ZnNiNa2O4 (No. 10)
functional: HSE06 hybrid DFT
minimum optical phonon frequency ω_min at the Γ point (imaginary modes negative): 127.2 cm⁻¹

AgSnGe (No. 216)
functional: PET-OMAD-S (machine-learned potential)
minimum optical phonon frequency ω_min at the Γ point (imaginary modes negative): 100.8 cm⁻¹

In6PAs5 (No. 21)
functional: r2SCAN meta-GGA
minimum optical phonon frequency ω_min at the Γ point (imaginary modes negative): 53.05 cm⁻¹
κ_l,avg (300 K): 24.21 W/m·K
mean κ_lat of the monoisotopic crystal at T = 300 K: 24.25 W/m·K

Cd3Pt2Sr (No. 191)
functional: SevenNet-l3i5 (machine-learned potential)
minimum optical phonon frequency ω_min at the Γ point (imaginary modes negative): 26.28 cm⁻¹

HfNa2Br6 (No. 12)
functional: PET-MAD-S 1.6 (machine-learned potential)
minimum optical phonon frequency ω_min at the Γ point (imaginary modes negative): 34.13 cm⁻¹

SC16 GaAs (Pa-3), +2.25% biaxial strain in the (111) plane
functional: bond-order (force field)
minimum optical phonon frequency ω_min at the Γ point (imaginary modes negative): 50.29 cm⁻¹

Co2Al3 (No. 164)
functional: PET-OMat-S (machine-learned potential)
minimum optical phonon frequency ω_min at the Γ point (imaginary modes negative): 193.6 cm⁻¹

Sc3VRu4 (P4/mmm)
functional: SevenNet-0 (machine-learned potential)
minimum optical phonon frequency ω_min at the Γ point (imaginary modes negative): 56.89 cm⁻¹

SrBaS2O8 (No. 148), at 15 GPa
functional: DFT (PBEsol)
minimum optical phonon frequency ω_min at the Γ point (imaginary modes negative): -69.56 cm⁻¹

CrSiTe3 (R-3)
functional: r2SCAN+D3(BJ)
minimum optical phonon frequency ω_min at the Γ point (imaginary modes negative): 81.17 cm⁻¹

PtSnZrS6 (No. 156)
functional: r2SCAN+D3(BJ)
minimum optical phonon frequency ω_min at the Γ point (imaginary modes negative): 24.57 cm⁻¹

SnAlTe3 (No. 162)
functional: r2SCAN+rVV10
minimum optical phonon frequency ω_min at the Γ point (imaginary modes negative): 31.90 cm⁻¹